First-principles data

| compound | space group | functional | interband ε2 (3 eV) | interband ε2 (5 eV) |
|---|---|---|---|---|
| ZnRh3O6 | Cmmm | DFT (r2SCAN) | 8.4 | 6.5 |